{"compound": "WS₈Cl₆", "space_group": "P1̄", "method": "r2SCAN+rVV10", "single-crystal elastic constant C11 [GPa]": 24.2, "single-crystal elastic constant C12 [GPa]": 7.9, "single-crystal elastic constant C13 [GPa]": 7.1, "single-crystal elastic constant C22 [GPa]": 24.2, "single-crystal elastic constant C23 [GPa]": 7.5, "single-crystal elastic constant C33 [GPa]": 16.1}
{"compound": "HoNi4Au", "space_group": "F-43m", "method": "r²SCAN", "single-crystal elastic constant C11 [GPa]": 253, "single-crystal elastic constant C12 [GPa]": 121, "single-crystal elastic constant C44 [GPa]": 80.0}
{"compound": "Zn2Mn(AsO4)2", "space_group": "P-1", "method": "r2SCAN+U", "single-crystal elastic constant C44 [GPa]": 43.0, "single-crystal elastic constant C55 [GPa]": 29.5, "single-crystal elastic constant C66 [GPa]": 56.5, "single-crystal elastic constant C14 [GPa]": -8.8, "single-crystal elastic constant C15 [GPa]": 31.3, "single-crystal elastic constant C16 [GPa]": 6.0}
{"compound": "MgAgAu", "space_group": "Imm2", "method": "r²SCAN", "single-crystal elastic constant C44 [GPa]": 52.3, "single-crystal elastic constant C55 [GPa]": 37.2, "single-crystal elastic constant C66 [GPa]": 60.9}